## otherwise Cl-covered Si(001)-(2×1) with SB steps (rebonded), reaction H* + H* → H2(g) (recombinative desorption) at two neighbouring rebonded atoms at a step's foot (Si-H and Ge-H), cell cross-section 4.73 nm² parallel to the surface
RPBE//r²SCAN+rVV10 results
remark: not checked against measurements
reaction energy (to the separated products): 1.73 eV
reaction energy (to the adsorbed products, before desorption): 1.74 eV
desorption energy of the gaseous product: -0.01 eV

## otherwise adsorbate-free InAs(110) surface, reaction H* + H* → H2(g) (recombinative desorption) at two top atoms that face each other across a trough (In-H and As-H), cell cross-section 1.57 nm² parallel to the surface
HSE06-D3(BJ)//r²SCAN+rVV10 results
remark: not checked against measurements
reaction energy (to the separated products): -0.36 eV
reaction energy (to the adsorbed products, before desorption): -0.47 eV
desorption energy of the gaseous product: 0.11 eV

## hydroxylated bixbyite In2O3(111) (3.4 bridging OH nm⁻²), etch step *In + *OH + HBr(g) → *In-Br + H2O(g) (HBr turning OH into H2O), computational cell spanning 1.78 nm² in the surface plane
RPBE//r²SCAN+rVV10 results
remark: not checked against measurements
reaction energy (from the separated reactants to the separated products): -0.50 eV
reaction energy (from the separated reactants to the separated products, at the best site found): -1.04 eV
reaction energy (from the separated reactants to the adsorbed products, before desorption): -1.05 eV

## the reaction cyclo[CH(SiCl3)CHCHCHCH]* → cyclo[CH(SiCl2)CHCHCHCH]* + Cl* on Si-terminated HfSi(210) (axes b < c < a)
RPBE//rev-vdW-DF2 results
remark: not checked against measurements
reaction energy (each species adsorbed separately): -1.72 eV

## reaction HfCpCl* → Hf(Cp)* + Cl* on Hf/N-terminated HfN(100)
optB88-vdW//rev-vdW-DF2 results
remark: this method puts whole depositions too far uphill
reaction energy (each species adsorbed separately): 0.72 eV

## elementary step HCHO* → CH2* + O* on EtCp-covered Ir(111) (1.9 EtCp nm⁻²), 1.61 nm² of surface per periodic cell
rev-vdW-DF2 results
remark: not checked against measurements; an adsorbed state may be short-lived
reaction energy (each species adsorbed separately): -0.16 eV

## CH3OH* → CH2OH* + H* on Al/Cu-terminated θ-CuAl2(101)
r²SCAN+rVV10//rev-vdW-DF2 results
remark: not checked against measurements
reaction energy (each species adsorbed separately): 0.16 eV

## reaction C6H6* → cyclo[CCHCHCHCHCH]* + H* on Si/Ti-terminated Ti5Si3(0001)
rev-vdW-DF2 results
remark: not checked against measurements; the program warned about an electronic state
reaction energy (each species adsorbed separately): -0.83 eV